- monoclinic zirconia [#14], C_O, charge +3, spin 1/2, on the O site with 3 Zr at a mean 2.09 Å, about C1 symmetry, nucleus: Zr with 6 O at 2.06 to 2.21 Å and 1 C at 2.33 Å, 2.33 Å from the atom with the most spin: HSE06 (remark: the isotropic part is numerically unsure by about 3 MHz; the isotropic part lacks core polarization) isotropic ⁹¹Zr hyperfine coupling a -1.31 MHz